{"formula": "gas-phase reaction HF + Si(OCH3)(OSiH3)3 → CH3OH + SiF(OSiH3)3", "case": "second reactant: a molecular model of a methoxy group; surface modeled: silica", "xc": "CCSD(T)//ωB97X-D3(BJ)", "remark": "not checked against measurements", "ΔH_rxn at 298 K [kJ/mol]": -32.5}
{"formula": "PtCl2(CO)2 + SiCl3 → PtCl(CO)2 + SiCl4 (abstraction, gas phase)", "xc": "PW6B95-D3(BJ)//ωB97X-D3(BJ)", "remark": "the same calculation in ωB97M-V missed its lab check on transition metals' reaction enthalpies; strong spin-orbit coupling is left out", "ΔH_rxn at 298 K [kJ/mol]": -131.0}
{"formula": "gas-phase reaction CF2CCHC(CF2)OH → CF2CCC(CF2)OH + H", "xc": "PBE0-D3(BJ)", "remark": "not checked against measurements", "enthalpy of reaction at 298 K [kJ/mol]": 364.0, "entropy change on reaction at a temperature of 298 K and a pressure of 1 bar [J/(mol K)]": 138}
{"formula": "gas-phase reaction Se(SiMe3)2 + H2O → Se(SiMe3)(OH) + SiHMe3", "xc": "ωB97M(2)//PBE0-D3(BJ)", "remark": "not checked against measurements", "enthalpy of reaction at 298 K [kJ/mol]": 191.9}